| Formula | Space group | expt. | Functional | Result |
|---|---|---|---|---|
| CuBi2AgO2S2 | P-4m2, tetragonal | - | r2SCAN shifted to the HSE06 gap | refractive index at 589 nm (E ⊥ c) 3.38; nc(589 nm) 3.29 |
| Mn2GeSe4 | Pnma, orthorhombic | - | r2SCAN shifted to the HSE06 gap | refractive index for 589 nm light polarised parallel to the a-axis 3.16; refractive index along the b axis at 589 nm 2.98; nc(589 nm) 3.39 |
| AlCuSe2 | P42/m, tetragonal | AlCuSe2 (I-42d): refractive index = 2.4659 (at 5000 nm, in the basal plane), refractive index = 2.6489 (at 600 nm, along c) | r2SCAN+rVV10 shifted to the HSE06 gap | refractive index at 589 nm (E ⊥ c) 2.35; nc(589 nm) 2.42 |
| AcTl2CsBr6 | R3, rhombohedral | - | r2SCAN shifted to the HSE06 gap+SOC | refractive index at 589 nm (E ⊥ c) 1.93; nc(589 nm) 1.90 |
| C20H34N2NiO10 | P-1, triclinic | - | r2SCAN+rVV10 shifted to the HSE06 gap | refractive index for 589 nm light polarised at an angle of 29° to the b-axis 1.58; refractive index n for 589 nm light polarised at 36° to the c axis 1.70; index of refraction at 589 nm along a principal axis tilted 55° from a 1.74 |
| C14H14Mn2N2O16P2 | P-1, triclinic | - | r2SCAN+rVV10 shifted to the HSE06 gap | refractive index for 589 nm light polarised at an angle of 18° to the b-axis 1.53; refractive index n for 589 nm light polarised at 13° to the c axis 1.81; index of refraction at 589 nm along a principal axis tilted 39° from a 1.82 |
| TaO2 | I41/a, tetragonal | - | r2SCAN shifted to the HSE06 gap | refractive index at 589 nm (E ⊥ c) 3.13; nc(589 nm) 3.49 |
| C11H13BrO2Se | Cc, monoclinic | - | r2SCAN+rVV10 shifted to the HSE06 gap | refractive index along the b axis at 589 nm 1.64; index of refraction at 589 nm along a principal axis tilted 13° from a 1.91; refractive index n for 589 nm light polarised at 16° to the c axis 1.97 |
| YLiKCl5 | C2/c, monoclinic | - | r2SCAN+rVV10 shifted to the HSE06 gap | nc(589 nm) 1.65; RI (589 nm, ⊥ bc plane) 1.67; refractive index along the b axis at 589 nm 1.67 |
| RuZnO4 | P2/c, monoclinic | - | r2SCAN shifted to the HSE06 gap | refractive index for 589 nm light polarised at an angle of 6° to the b-axis 2.78; index of refraction at 589 nm along a principal axis tilted 11° from a 3.07; refractive index n for 589 nm light polarised at 12° to the c axis 4.96 |
| Ni2LiAtO6 | R3, rhombohedral | - | r2SCAN+U shifted to the HSE06 gap | refractive index at 589 nm (E ⊥ c) 2.75; nc(589 nm) 2.67 |
| La6IrCl11 | C2/m | - | r2SCAN+rVV10 shifted to the HSE06 gap | nc(589 nm) 1.52; refractive index along the b axis at 589 nm 2.27; RI (589 nm, ⊥ bc plane) 2.39 |
| KGaTe2 | C2/c | - | r2SCAN+rVV10 shifted to the HSE06 gap | refractive index at 589 nm normal to the ab plane 2.59; refractive index for 589 nm light polarised parallel to the a-axis 2.78; refractive index along the b axis at 589 nm 2.78 |
| W2CrLi4SbO12 | P1, triclinic | - | r2SCAN+U shifted to the HSE06 gap | index of refraction at 589 nm along a principal axis tilted 18° from a 2.25; refractive index n for 589 nm light polarised at 41° to the c axis 2.25; refractive index for 589 nm light polarised at an angle of 33° to the b-axis 2.31 |
| PaTl2I2Br4 | C2/m, monoclinic | - | r2SCAN+rVV10 shifted to the HSE06 gap | refractive index along the b axis at 589 nm 2.01; principal refractive index at 589 nm (axis close to the bc-plane normal) 2.03; refractive index n for 589 nm light polarised at 9° to the c axis 2.04 |
| Sr2Cu(SeO3)3 | P-1 | - | r2SCAN shifted to the HSE06 gap | refractive index for 589 nm light polarised at an angle of 34° to the b-axis 1.79; index of refraction at 589 nm along a principal axis tilted 14° from a 1.83; refractive index n for 589 nm light polarised at 31° to the c axis 1.86 |
| AuHI | Fmmm | - | r2SCAN+rVV10 shifted to the HSE06 gap | refractive index for 589 nm light polarised parallel to the a-axis 3.37; refractive index along the b axis at 589 nm 2.27; nc(589 nm) 2.78 |
| FeBa2Cl6 | P21/c, monoclinic | - | r2SCAN+U+rVV10 shifted to the HSE06 gap | index of refraction at 589 nm along a principal axis tilted 11° from a 1.81; refractive index along the b axis at 589 nm 1.83; refractive index n for 589 nm light polarised at 45° to the c axis 1.84 |
| Cu2Cs3Cl7 | Ccce, orthorhombic | - | r2SCAN+rVV10 shifted to the HSE06 gap | refractive index for 589 nm light polarised parallel to the a-axis 1.99; refractive index along the b axis at 589 nm 2.37; nc(589 nm) 1.99 |
| Mo6HfCs8O24 | C2/m, monoclinic | - | r2SCAN shifted to the HSE06 gap | index of refraction at 589 nm along a principal axis tilted 52° from a 1.84; refractive index along the b axis at 589 nm 1.85; refractive index n for 589 nm light polarised at 33° to the c axis 1.87 |
| LiCd4Ge5O15H | P-1, triclinic | - | r2SCAN shifted to the HSE06 gap | index of refraction at 589 nm along a principal axis tilted 28° from a 1.82; refractive index n for 589 nm light polarised at 18° to the c axis 1.82; refractive index for 589 nm light polarised at an angle of 38° to the b-axis 1.85 |
| LiCrV(P2O7)2 | P1 | - | r2SCAN+U shifted to the HSE06 gap | refractive index for 589 nm light polarised at an angle of 40° to the b-axis 1.77; refractive index n for 589 nm light polarised at 39° to the c axis 1.81; index of refraction at 589 nm along a principal axis tilted 44° from a 1.85 |
| F-type Sm2Si2O7 | - | - | r2SCAN shifted to the HSE06 gap | refractive index n for 589 nm light polarised at 37° to the c axis 1.75; refractive index for 589 nm light polarised at an angle of 50° to the b-axis 1.76; index of refraction at 589 nm along a principal axis tilted 35° from a 1.76 |
| Sr2Fe3O3S2 | Pbam | - | r2SCAN shifted to the HSE06 gap | refractive index for 589 nm light polarised parallel to the a-axis 2.44; refractive index along the b axis at 589 nm 2.40; nc(589 nm) 2.39 |